Computed values

At the LAK on r2SCAN geometries level, a Ga atom (bonded to 4 O; 3.63 Å from the defect) at interstitial H (charge -1; as H on metal; nearest metals Ga at 1.6 Å, Zn at 1.9 Å, Ga at 3.0 Å, Ga at 3.3 Å and Ga at 3.6 Å) in a-GaZnO (Ga:Zn = 2:1) (remark: such values missed their lab check; a learned potential made the glass; usually not the lowest form at this charge; includes a lasting rearrangement of the glass) shows a gallium-71 quadrupolar coupling C_Q of 11.6 MHz.